Task: estimate the DFT-HSE06 result for the (011) face of scandium arsenate (space group Cmcm, #63) (terminated by 4 O, with As beneath, from the bulk band edges).
Answer: electron affinity (EA) 4.2 eV

Task: estimate the DFT-r2SCAN result for the (100) face of sodium yttrium borohydride (space group C222_1, #20) (terminated by a half layer of H, with 2 H (out of B2H2), 2 B (out of B2H2), 2 H, a half layer of H and 2 H beneath, from the bulk band edges).
Answer: ionisation energy 9.4 eV

Q: What does DD-RSH-CAM give for a W interstitial in zinc telluride (space group F-43m, #216)?
A: The ZPL of the conduction-band-to-defect transition (initial charge state +2) is 1.68 eV, the E_rel (e⁻ capture at q = +2) is 0.18 eV, the avg. phonon energy (e⁻ capture at q = +2) is 20 meV, the Huang–Rhys factor (lower bound) for electron capture in the +2 charge state is 9.3, the classical barrier for nonradiative electron capture in the +2 charge state is 3.06 eV and the photoluminescence peak energy for radiative recombination of a conduction-band electron with the defect in charge state +2 is 1.49 eV.

Task: estimate the DFT-r2SCAN result for the (110) face of lithium metaarsenate (space group C2/c, #15) (O-terminated, with Li beneath).
Answer: O surface-atom displacement along the outward normal, referenced to the slab center 0.00 Å

Task: estimate the DFT-r2SCAN result for the (110) face of Sc2Pt2In intermetallic (space group P4/mbm, #127) (terminated by 2 In, with Sc beneath and, on the other side, Sc-terminated, with Pt beneath).
Answer: surface energy averaged over both terminations 1.50 J/m² and mean direction-averaged surface stress (tensile positive) 1.0 N/m

Q: What does r²SCAN+rVV10 give for the (210) face of simple cubic antimony (Sb-terminated, with Sb beneath)?
A: The mean tensile surface stress (τ_11 + τ_22)/2 is 0.1 N/m.

Task: estimate the r²SCAN with HSE06 band edges result for interstitial H in Ag2TeS3 (space group Cc) (in the growth that favours it most) (remark: further charges may be stable).
Answer: formation energy at the VBM for charge state +1 0.06 eV, formation energy at the VBM for charge state 0 1.43 eV and formation energy at the VBM for charge state -1 2.77 eV

Task: estimate the DFT-HSE06 result for Mg on the Y site in strontium yttrium aluminum oxide (Sr6Y2Al4O15) (space group C2, #5).
Answer: (-1/+1) thermodynamic transition level above the valence band edge 0.86 eV and (-1/+1) thermodynamic transition level below the conduction band edge 4.86 eV

Task: estimate the r²SCAN with HSE06 band edges result for SrGe2P2 (space group P4_2mc, #105).
Answer: Fermi-level limit for hole doping measured upward from the top of the valence band 0.17 eV and n-type Fermi-level limit below the conduction band edge 0.27 eV

Task: estimate the DFT-r2SCAN result for the (011) face of CuPSe (space group Pnma, #62) (CuP-terminated, with Se beneath).
Answer: P surface-atom displacement along the outward normal, referenced to the slab center -0.05 Å and Cu surface-atom displacement along the outward normal, referenced to the slab center -0.58 Å

Q: What does DFT-r2SCAN give for the (10-14) face of lithium hexafluorobismuthate (space group R-3, #148) (terminated by a half layer of F, with a half layer of F and LiBiF2 beneath, from the bulk band edges)?
A: The ionisation energy is 11.1 eV.

Task: estimate the DFT-r2SCAN result for a neutral vacancy on the Sb sublattice in NbSiSb (space group P4/nmm, #129) (Sb-rich).
Answer: ΔE_f 2.7 eV